Calculated properties

Q: What does LDA give for the (110) surface of Zr4N (Cmce) (8.4 Å film)?
A: The calculated E<sub>gap</sub> is 0.0 eV.

Q: What does HSE06 give for the (001) surface plane of Ti<sub>4</sub>Nb<sub>2</sub>Mo (P-1) (film 12.1 angstroms in thickness) (remark: doubtful: it includes the strain energy of another functional's geometry)?
A: The E<sub>surf</sub> is 2.3 J/m².

Q: What does r²SCAN-L give for Ga6AlCN6 (C2221) (far pair) (remark: doubtful: the moment doesn't fit the electron count, so bands are partly filled on this k-mesh)?
A: The net spin magnetic moment per cell is 1.397 μB and the maximum site-projected spin moment is 0.194 μB.

Q: What does PET-MAD-S 1.6 (machine-learned potential) give for Ti<sub>4</sub>V<sub>2</sub>C<sub>3</sub>N<sub>3</sub> (P3m1)?
A: The K<sub>0</sub> is 248 GPa.